First-principles data

We ran r2SCAN+rVV10 with HSE06 band edges on the Sm2O2Se (01-11) (P-3m1)/BaTiO3 (11-20) (R3m) interface (remark: 4f levels left out) and found that its VBO (film − the substrate) is 2.51 eV and its CBO (film − the substrate) is 1.82 eV.

When ThNiSn (110) (F-43m) covered by YPtSb (110) (F-43m) is calculated with r2SCAN+rVV10, the interface separation energy is 3.13 J/m2, the closest atomic contact across the interface is 2.83 Å and the interface dipole is 0.415 eV.

We ran r2SCAN+rVV10 on CaSnO3 (010) (Pnma) covered by NiAs (10-11) (P63/mmc) (remark: this method failed a lab check: work of separation) and found that its interface separation energy is 1.34 J/m2.

When the Ag (111) (Fm-3m)/KPrO2 (10-14) (R-3m) interface is calculated with r2SCAN+rVV10 with HSE06 band edges (remark: this method failed a lab check: a barrier's change between two metals on one substrate; 4f levels left out), the n-SBH is 2.56 eV and the p-SBH is 2.47 eV.